| formula | method | remark | barrier for descending the step by a hop, from its upper edge [eV] | barrier for descending the step by exchange, from its upper edge [eV] |
|---|---|---|---|---|
| a single Ti adatom at an A step (with a square microfacet) of Os(0001) | r2SCAN+rVV10 | this method missed its lab check on barriers; the program warned about an electronic state | 0.714 | 1.022 |